Computed values

compound, space group, case, method, remark, highest zone-center phonon [cm-1]
Au4NF, "P-43m, No. 215", 10 GPa, PET-MAD-S 1.6 (machine-learned potential), without LO-TO splitting, 735
AlInAsSb, "Pmm2, No. 25", -, PET-MAD-S 1.6 (machine-learned potential), without LO-TO splitting, 327